Computed values

| compound | symmetry | case | expt. | functional | result |
|---|---|---|---|---|---|
| CoFePtNi | Pmmm | - | - | SevenNet-l3i5 (machine-learned potential) | lowest optical phonon at the zone centre (negative if imaginary) 61.51 cm⁻¹ |
| Hf3RuN4 | R-3m | - | - | PET-OMat-S (machine-learned potential) | lowest optical phonon at the zone centre (negative if imaginary) 84.40 cm⁻¹ |
| BaSrRu2O6 | Imm2 | - | - | MACE-MPA-0 (machine-learned potential) | lowest optical phonon at the zone centre (negative if imaginary) -30.99 cm⁻¹ |
| BaSnZrTiO6 | F-43m | - | - | MACE-MPA-0 (machine-learned potential) | lowest optical phonon at the zone centre (negative if imaginary) -149.4 cm⁻¹ |
| PtSiCSn | R3m | at 16 GPa | - | optB88-vdW | lowest optical phonon at the zone centre (negative if imaginary) 83.96 cm⁻¹ |
| AlB2-type VB2 | P6/mmm | +0.8% uniaxial strain along [1-100] | - | PBE | lowest optical phonon at the zone centre (negative if imaginary) 459.8 cm⁻¹ |
| Zn2SeTe | P-4m2 | +1% uniaxial strain along [110] | - | PET-MAD-S 1.6+D3(BJ) (machine-learned potential) | lowest optical phonon at the zone centre (negative if imaginary) 67.21 cm⁻¹ |
| SnCO4 | P4/nbm | - | - | MACE-MPA-0 (machine-learned potential) | lowest optical phonon at the zone centre (negative if imaginary) 69.09 cm⁻¹ |
| Cd2SSe | - | ultrathin sheet | - | WC | lowest optical phonon at the zone centre (negative if imaginary) 53.95 cm⁻¹ |
| Pt8GeSi3 | P2/m | - | - | PBEsol | lowest optical phonon at the zone centre (negative if imaginary) 43.46 cm⁻¹ |
| Zn2SSe | P-4m2 | - | - | PBEsol | lowest optical phonon at the zone centre (negative if imaginary) 69.44 cm⁻¹ |
| Hg2Zn2S3Se | P3m1 | - | - | PBE | lowest optical phonon at the zone centre (negative if imaginary) 23.30 cm⁻¹ |
| WSSe | - | ultrathin sheet, -2% biaxial strain in its plane | - | PBEsol | lowest optical phonon at the zone centre (negative if imaginary) 203.5 cm⁻¹ |
| CuInSe2 | P-4m2 | - | - | PBEsol | lowest optical phonon at the zone centre (negative if imaginary) 50.49 cm⁻¹ |
| Al2AsSb | R3m | +2.25% shear strain between [1-100] and [0001] | - | PBE | lowest optical phonon at the zone centre (negative if imaginary) 59.50 cm⁻¹ |
| tetragonal BaTiO3 | P4mm | +2.4% biaxial strain in the (100) plane, other dimensions held | - | r2SCAN+D3(BJ) | lowest optical phonon at the zone centre (negative if imaginary) -230.8 cm⁻¹ |
| platinum diselenide | - | ultrathin sheet, -0.5% uniaxial strain in its plane, at right angles to a shortest lattice vector | - | GFN1-xTB (tight binding) | lowest optical phonon at the zone centre (negative if imaginary) 145.1 cm⁻¹ |
| InAlPBi | Pmm2 | - | - | r2SCAN | lowest optical phonon at the zone centre (negative if imaginary) 55.30 cm⁻¹ |
| bismuth telluride iodide | P63mc | - | - | PBE+D3(BJ) | lowest optical phonon at the zone centre (negative if imaginary) 18.95 cm⁻¹ |
| GeSi3 | R3m | -2.4% biaxial strain in the (0001) plane | - | Tersoff (force field) | lowest optical phonon at the zone centre (negative if imaginary) 149.9 cm⁻¹ |
| Pt2Si3 | P63/mmc | +0.8% biaxial strain in the (0001) plane | - | PBE | lowest optical phonon at the zone centre (negative if imaginary) -30.74 cm⁻¹ |
| NbCu | P-6m2 | - | - | PBE | lowest optical phonon at the zone centre (negative if imaginary) 115.5 cm⁻¹ |
| sellaite (magnesium fluoride) | - | - | electronic permittivity = 1.9 (rutile) | PBE | lowest optical phonon at the zone centre (negative if imaginary) 91.33 cm⁻¹; mean electronic relative permittivity 1.971 |
| EuHfO2Cl2 | P4mm | - | - | MACE-MPA-0 (machine-learned potential) | lowest optical phonon at the zone centre (negative if imaginary) -111.2 cm⁻¹ |
| ZrNi2 | Fd-3m | - | - | vdW-DF-cx | lowest optical phonon at the zone centre (negative if imaginary) 86.28 cm⁻¹ |
| In2AlSb3 | I-4m2 | - | - | rev-vdW-DF2 | lowest optical phonon at the zone centre (negative if imaginary) 40.77 cm⁻¹ |
| Mg2Pb | Fm-3m | - | - | vdW-DF-cx | lowest optical phonon at the zone centre (negative if imaginary) 182.7 cm⁻¹ |
| Ba2MnNiO6 | P4/mmm | - | - | MACE-MPA-0 (machine-learned potential) | lowest optical phonon at the zone centre (negative if imaginary) -146.5 cm⁻¹ |
| LiBi | P4/mmm | - | - | PBE | lowest optical phonon at the zone centre (negative if imaginary) 180.9 cm⁻¹ |
| TaWMo2P4 | Pmm2 | - | - | PBE | lowest optical phonon at the zone centre (negative if imaginary) 75.18 cm⁻¹ |
| niobium diselenide | - | ultrathin sheet, +1.5% uniaxial strain in its plane, at right angles to a shortest lattice vector, other dimensions held | - | MACE-MPA-0 (machine-learned potential) | lowest optical phonon at the zone centre (negative if imaginary) 110.0 cm⁻¹ |
| In4AlP3As2 | R3m | - | - | PET-OMat-S (machine-learned potential) | lowest optical phonon at the zone centre (negative if imaginary) 33.95 cm⁻¹ |